First-principles data

formula; symmetry; system; method; remark; result
CsRbHCl; R3m, rhombohedral; biaxially strained by -0.8% in the (0001) plane; LC-ωPBE; -; lowest zone-center optical phonon frequency (negative if imaginary) 49.42 cm-1
CaGe; Cmcm; +1.5% biaxial strain in the (001) plane; HSE; -; computed E_gap 0.00 eV
Ca2Ir; Fm-3m, cubic; -; PET-OMAD-S (machine-learned potential); -; mean atomic volume 25.8 Å³/atom
Pd7Cu; Fm-3m, cubic; -; vdW-DF3-opt1; -; lowest zone-center optical phonon frequency (negative if imaginary) 94.59 cm-1
RbMgAgTe2; I-4m2, tetragonal; -; r²SCAN; doubtful: two programs disagree under PBEsol; birefringence (n_e − n_o) -0.150
ordered Ti0.5Zr0.5WSi; I4mm, tetragonal; -; N12; -; density of electronic states g(E) within roughly 0.2 eV on either side of the Fermi level 0.541 states/eV per atom
CsInI2; C2/c; -; DFT-LDA; doubtful: it relaxed to a cell whose proportions differ from the given one's by over 8%; mean atomic volume 44.6 Å³/atom
BaSrCuSb2; Cmc21, orthorhombic; -; MACE-MPA-0 (machine-learned potential); -; formation energy per atom -0.71 eV/atom
Ta2ZrWC2; P3m1, trigonal; fixed Ta2NbWC2 cell; GGA-PBEsol; -; ρ(300 K) 48.8 μΩ-cm
CaLaNi; I4mm, tetragonal; -; HISS+SOC; doubtful; mean Fermi velocity ⟨v_F⟩ 3.735 10⁵ m/s
Y2ScInN4; Cmmm; -3% uniaxial strain along [010], other dimensions held; GGA-PBEsol; -; computed smallest valence-to-conduction band gap at the same k-point 0.613 eV
BeCdSn2SbAs3; Cm, monoclinic; -; r²SCAN; without LO-TO splitting; highest Γ-point phonon frequency 475 cm-1